Computed values

When the (0001) surface of trigonal Te (P3121) (17.9 Å film) is calculated with MACE-MPA-0 (machine-learned potential) (remark: doubtful), the surface energy γ is 0.27 J/m².
When the (100) surface of α-cristobalite SiO2 (P41212) (7.6 Å film) is calculated with MACE-MPA-0 (machine-learned potential), the surface energy γ is 0.52 J/m². Measurements on SiO2 (phase not stated) find a mean surface energy of 0.3 J/m².